Calculated properties

Within DFT (r2SCAN), HfTiC (space group P3m1) is found to have a shortest Ti–C distance of 2.14 Å and a shortest Hf–C distance of 2.26 Å.
BaPd3Au9 (space group C2/m) was studied in DFT (r2SCAN), where its density of states at the Fermi energy equals 0.33 per eV per atom.
Mn3Ni (space group P4/mmm) was studied in DFT (r2SCAN), where its ⟨q_Bader⟩(Mn) equals 0.23 e and its ⟨q_Bader⟩(Ni) equals -0.68 e.
Ag4CuCl7 (space group Cm) was studied in r²SCAN+U+rVV10, where its avg. Bader vol. (Ag) equals 18.1 Å^3, its avg. Bader vol. (Cu) equals 10.7 Å^3 and its avg. Bader vol. (Cl) equals 23.6 Å^3.